loss of one H atom from adsorbed N$_{2}$H$_{4}$ to the Mo(110) surface, leaving NH$_{2}$NH* and H*, at a chlorine precoverage of 5.3 atoms per nm², 1.12 nm² cell by optB88-vdW//rev-vdW-DF2 (remark: the same calculation in rev-vdW-DF2 missed its lab check on clean surfaces' barriers; the layer rearranges into a higher form than its reference, and a lower one may exist) -> intrinsic activation energy of the surface step, from the adsorbed reactant 0.75 eV, reverse activation energy relative to the separately adsorbed products 1.65 eV, difference in gas-referenced transition-state energy between the covered and clean surfaces (covered − clean) 0.35 eV
cleavage of CH$_{3}$CH$_{2}$OH* into CH$_{3}$CHOH* and H* on the (111) face of iridium predosed with 2.5 Me-amd per square nanometre, 1.61 nm² cell, Me-amd: N,N'-dimethylacetamidinate by r2SCAN+rVV10//rev-vdW-DF2 (remark: the same calculation in rev-vdW-DF2 missed its lab check on clean surfaces' barriers) -> intrinsic activation energy of the surface step, from the adsorbed reactant 0.75 eV, reverse activation energy relative to the separately adsorbed products 0.91 eV
the reaction Si2H6* → SiH3SiH2* + H* on Ru(0001) precovered with 2.5 acac per nm², 1.59 nm² cell, acac: acetylacetonate by RPBE//rev-vdW-DF2 (remark: an adsorbate has partly split; an adsorbed state may be short-lived; it may split as it lands; the top lies below the separated reactants or products) -> intrinsic activation energy of the surface step, from the adsorbed reactant -0.13 eV
the reaction CH3N(CH2)CH3* → CH3N(CH2)CH2* + H* on Al-terminated Ni2Al3(10-11) by optB88-vdW//rev-vdW-DF2 (remark: the same calculation in rev-vdW-DF2 missed its lab check) -> intrinsic activation energy of the surface step, from the adsorbed reactant 1.42 eV
loss of one H atom from adsorbed CH$_{3}$CH(CH$_{3}$)OH to the Rh(111) surface, leaving CH$_{3}$C(CH$_{3}$)OH* and H*, at a chlorine precoverage of 6.0 atoms per nm², 1.01 nm² cell by rev-vdW-DF2 (remark: this method missed its lab check on clean surfaces' barriers; the barrier may be too high, as the path starts above the reactants' lowest state; the barrier may be too low, as DFT didn't follow the whole path) -> intrinsic activation energy of the surface step, from the adsorbed reactant 1.02 eV
elementary step CH$_{2}$CHNH$_{2}$* + * → CHCHNH$_{2}$* + H* on NiAl(100) with Al termination by r2SCAN+rVV10//rev-vdW-DF2 (remark: the same calculation in rev-vdW-DF2 missed its lab check) -> intrinsic activation energy of the surface step, from the adsorbed reactant 1.36 eV, transition-state level on the energy profile, with the gas-phase reactant as zero -1.46 eV
reaction Me-amd* → CH3NC(CH2)NCH3* + H* on Al/Cu-terminated θ-CuAl2(101), Me-amd: N,N'-dimethylacetamidinate by optB88-vdW//rev-vdW-DF2 (remark: the same calculation in rev-vdW-DF2 missed its lab check) -> intrinsic activation energy of the surface step, from the adsorbed reactant 1.36 eV
CH$_{2}$CN* dissociation to CHCN* + H* on the HfN(100) surface exposing both Hf and N by r2SCAN+rVV10//rev-vdW-DF2 (remark: the same calculation in rev-vdW-DF2 missed its lab check) -> intrinsic activation energy of the surface step, from the adsorbed reactant 1.22 eV
reaction Mo(C6H6)* → Mo(cyclo[CCHCHCHCHCH])* + H* on Si-terminated Mo5Si3(110) by rev-vdW-DF2 (remark: this method missed its lab check) -> intrinsic activation energy of the surface step, from the adsorbed reactant 1.62 eV
SiF$_{3}$* dissociation to SiF$_{2}$* + F* on the CoSi$_{2}$(110) surface exposing both Co and Si by rev-vdW-DF2 (remark: this method missed its lab check) -> intrinsic activation energy of the surface step, from the adsorbed reactant 0.50 eV
cleavage of AlH$_{2}$F* into AlHF* + H* on a D0₂₃ ZrAl$_{3}$(110) slab terminated by Al by RPBE//rev-vdW-DF2 -> intrinsic activation energy of the surface step, from the adsorbed reactant 0.27 eV, transition-state level on the energy profile, with the gas-phase reactant as zero -1.34 eV
reaction NiCp(NO)* → Ni(cyclo[CCHCHCHCH])(NO)* + H* on Ni/Si-terminated NiSi(111) precovered with 2.6 Si per nm², 1.16 nm² cell by r2SCAN+rVV10//rev-vdW-DF2 (remark: the same calculation in rev-vdW-DF2 missed its lab check on clean surfaces' barriers; an adsorbed state may be short-lived) -> intrinsic activation energy of the surface step, from the adsorbed reactant 1.42 eV
the reaction SiH2I2* → SiH2I* + I* on Si-terminated tetragonal MoSi2(112) precovered with 4.0 PF3 per nm², 1.24 nm² cell by optB88-vdW//rev-vdW-DF2 (remark: the same calculation in rev-vdW-DF2 missed its lab check on clean surfaces' barriers; the surface itself rearranges; the layer rearranges into a lower form than its reference; an adsorbed state may be short-lived; the layer has a lower arrangement that the search missed; counts from the reactant's rearranged layer; the top may be too high, as its layer is in a higher form than the reactant's; the search may have missed a lower arrangement of the layer; only an estimate, as no saddle converged) -> intrinsic activation energy of the surface step, from the adsorbed reactant 0.48 eV
the reaction H2* → 2 H* on Ni-terminated δ-Ni2Si(100) (axes b < a < c) precovered with 5.7 Cl per nm², 1.05 nm² cell by RPBE//rev-vdW-DF2 (remark: the barrier may be too high, as the path starts above the reactants' lowest state) -> intrinsic activation energy of the surface step, from the adsorbed reactant 0.47 eV, reverse activation energy relative to the separately adsorbed products 0.49 eV, transition-state level on the energy profile, with the gas-phase reactant as zero 0.18 eV, difference in gas-referenced transition-state energy between the covered and clean surfaces (covered − clean) 0.08 eV
the reaction CHNCH* → CHNC* + H* on Pt(111) by optB88-vdW//rev-vdW-DF2 (remark: the same calculation in rev-vdW-DF2 missed its lab check) -> intrinsic activation energy of the surface step, from the adsorbed reactant 1.00 eV
reaction CO* → C* + O* on Si-terminated HfSi(210) (axes b < c < a) by optB88-vdW//rev-vdW-DF2 (remark: the same calculation in rev-vdW-DF2 missed its lab check; the surface itself rearranges) -> intrinsic activation energy of the surface step, from the adsorbed reactant 1.40 eV, transition-state level on the energy profile, with the gas-phase reactant as zero 0.01 eV